Simulation summary

The band of the Si-O stretch of OH bonded to Si (mixed with the motion of the slab's own bonds; the higher in wavenumber of 2 such; one mode per cell) at the reacting site after the step O-H* + HfCp(NMe2)3 → O-Hf(C5H5)(NMe2)2* + HNMe2 on hydroxylated α-cristobalite SiO$_2$(101) (single silanols, 4.9 OH/nm²) (supercell cross-section 1.6 nm²) was studied in PBEsol (remark: not checked against measurements; the product may have lower forms; rough, from few k-points), where its sum of the two in-plane components of the infrared intensity per cell equals 150 km/mol.
Within PBEsol, the band of the antisymmetric deformation of SiH3 bonded to Si (2 modes per cell) at the reacting site before the step Si2H5* → SiH* + SiH4(g) (at two bonded surface atoms (Si-Si2H5 and Si-H)) on otherwise H-covered Si(110) (1.3 nm² cell) (remark: not checked against measurements; rough, from few k-points) is found to have a sum of the two in-plane components of the infrared intensity per cell of 68 km/mol.
The band of the N-H stretch of hydrogen-bonded NH bonded to two Si (2 modes per cell) at the reacting site after the step N-H* + SiMe2(NMe2)2 → N-SiMe(NMe2)2* + CH4 on β-Si3N4(0001) with 6.0 NH2 and 6.0 NH per nm² (1.5 nm² cell) was studied in rev-vdW-DF2 (remark: not checked against measurements; the product may have lower forms), where its IR band intensity per simulation cell (electric field along the surface normal) equals 45 km/mol.